{"compound": "tetragonal Pt3Ag", "space_group": "P4/mmm", "method": "r²SCAN", "D(EF) with spin-orbit interaction [per eV per atom]": 1.29}
{"compound": "ThPu2C2", "space_group": "R-3m", "method": "r²SCAN", "D(EF) with spin-orbit interaction [per eV per atom]": 1.67}
{"compound": "cubic ordered Zr0.5Ti0.5W2", "space_group": "F-43m", "method": "r²SCAN", "D(EF) with spin-orbit interaction [per eV per atom]": 0.41, "cohesive energy with SOC [eV per atom]": 6.80}
{"compound": "tetragonal RhIr2", "space_group": "I4/mmm", "method": "r²SCAN", "D(EF) with spin-orbit interaction [per eV per atom]": 0.93, "cohesive energy with SOC [eV per atom]": 6.04}
{"compound": "cubic U3Cu3Sn4", "space_group": "I-43d", "method": "r²SCAN", "D(EF) with spin-orbit interaction [per eV per atom]": 0.74}
{"compound": "trigonal Hf4In2CN", "space_group": "P-3m1", "method": "r²SCAN", "D(EF) with spin-orbit interaction [per eV per atom]": 0.39}
{"compound": "Nb3W5", "space_group": "Im-3m", "method": "r²SCAN", "D(EF) with spin-orbit interaction [per eV per atom]": 0.42, "cohesive energy with SOC [eV per atom]": 7.17}
{"compound": "monoclinic ordered Ba0.5Sr0.5Bi2", "space_group": "Pm", "method": "r2SCAN+rVV10", "D(EF) with spin-orbit interaction [per eV per atom]": 0.23}
{"compound": "tetragonal SrY2Ir2", "space_group": "I4/mmm", "method": "r²SCAN", "D(EF) with spin-orbit interaction [per eV per atom]": 0.33}
{"compound": "monoclinic Ti3Bi", "space_group": "P21/m", "method": "r²SCAN", "D(EF) with spin-orbit interaction [per eV per atom]": 1.02}
{"compound": "tetragonal Sr5Ga2Sb", "space_group": "I4/mcm", "method": "r²SCAN", "D(EF) with spin-orbit interaction [per eV per atom]": 0.38}
{"compound": "Hf2Ti3Rh", "space_group": "R-3m", "method": "r²SCAN", "D(EF) with spin-orbit interaction [per eV per atom]": 1.26, "cohesive energy with SOC [eV per atom]": 5.56}
{"compound": "orthorhombic Au2Ga", "space_group": "Cmc21", "method": "r²SCAN", "D(EF) with spin-orbit interaction [per eV per atom]": 0.17}
{"compound": "tetragonal Fe3CoPt12", "space_group": "P4/mmm", "method": "r²SCAN", "D(EF) with spin-orbit interaction [per eV per atom]": 0.78, "cohesive energy with SOC [eV per atom]": 5.25}
{"compound": "Sc3CoBi", "space_group": "P21/m", "method": "r²SCAN", "D(EF) with spin-orbit interaction [per eV per atom]": 0.65}
{"compound": "HfZn2Ga2", "space_group": "Cmcm", "method": "r²SCAN", "D(EF) with spin-orbit interaction [per eV per atom]": 0.28}
{"compound": "cubic ZrAgAuZn", "space_group": "F-43m", "method": "r²SCAN", "D(EF) with spin-orbit interaction [per eV per atom]": 0.35}
{"compound": "tetragonal Ti4RhIr3", "space_group": "I4/mmm", "method": "r²SCAN", "D(EF) with spin-orbit interaction [per eV per atom]": 0.97, "cohesive energy with SOC [eV per atom]": 6.28}
{"compound": "cubic HfCoRhIn", "space_group": "F-43m", "method": "r²SCAN", "D(EF) with spin-orbit interaction [per eV per atom]": 0.29}
{"compound": "tetragonal La2Pd3AuAs4", "space_group": "P-4m2", "method": "r²SCAN", "D(EF) with spin-orbit interaction [per eV per atom]": 0.35}
{"compound": "Ta3MnB7", "space_group": "Cmcm", "method": "r²SCAN", "D(EF) with spin-orbit interaction [per eV per atom]": 0.28, "cohesive energy with SOC [eV per atom]": 6.92}
{"compound": "hexagonal Am3Bi", "space_group": "P63/mmc", "method": "r2SCAN+rVV10", "D(EF) with spin-orbit interaction [per eV per atom]": 1.28}
{"compound": "SrRh4Bi12", "space_group": "Im-3", "method": "r2SCAN+rVV10", "D(EF) with spin-orbit interaction [per eV per atom]": 0.46}
{"compound": "CuAgAuZn2", "space_group": "Cmcm", "method": "r²SCAN", "D(EF) with spin-orbit interaction [per eV per atom]": 0.25}
{"compound": "Y2RhSb", "space_group": "P21/m", "method": "r²SCAN", "D(EF) with spin-orbit interaction [per eV per atom]": 0.20}
{"compound": "cubic YbNi4Au", "space_group": "F-43m", "method": "r²SCAN", "D(EF) with spin-orbit interaction [per eV per atom]": 1.98}
{"compound": "orthorhombic Zr2AuGa3", "space_group": "Fmmm", "method": "r²SCAN", "D(EF) with spin-orbit interaction [per eV per atom]": 0.35}
{"compound": "La3Ir2In3", "space_group": "P-62m", "method": "r²SCAN", "D(EF) with spin-orbit interaction [per eV per atom]": 0.68}
{"compound": "tetragonal CaPdPt2B", "space_group": "P4/mmm", "method": "r²SCAN", "D(EF) with spin-orbit interaction [per eV per atom]": 0.42}
{"compound": "CsCl-type LiAu", "space_group": "Pm-3m", "method": "r²SCAN", "D(EF) with spin-orbit interaction [per eV per atom]": 0.21}
{"compound": "tetragonal Rh4PtZn2Sn", "space_group": "P4/mmm", "method": "r²SCAN", "D(EF) with spin-orbit interaction [per eV per atom]": 0.45}
{"compound": "tetragonal Mg3TiPt12", "space_group": "P4/mmm", "method": "r²SCAN", "D(EF) with spin-orbit interaction [per eV per atom]": 0.81, "cohesive energy with SOC [eV per atom]": 5.17}